Calculated properties

TiPd2Zn (#139) by HSE => G_H 64.08 GPa, aggregate Young's modulus Y (VRH) 170.5 GPa, C11 202.7 GPa, C12 152.9 GPa, C13 138.3 GPa, C33 247.7 GPa
La3Rh2In3 (#189) by r²SCAN => K_0 71 GPa
MgCd2O3 (#9), (010) face, t_film = 15.6 Å by r²SCAN => surface energy per unit area 1.15 J/m^2
TiPd8 (#139), (001) face, t_film = 3.9 Å by MS-PBEl => vacuum work function 4.72 eV
Sn4OF6 (#19), (010) face, t_film = 10.7 Å by HISS+SOC (remark: doubtful: it includes the strain energy of another functional's geometry) => surface energy per unit area 0.09 J/m^2
Rh2AgSn2 (#127) by r2SCAN+D3(BJ)-ATM => formation energy -0.35 eV/atom
ordered Hf0.6Ti0.4Se1.8Te0.2 (#156) by optB88-vdW => DOS near E_F (about ±0.4 eV) 0.252 states/eV per atom
ZnInGeAs3 (#8), Cu on the Zn site (CuZn), 1 out of 6 by r²SCAN => ΔE_sub 0.98 eV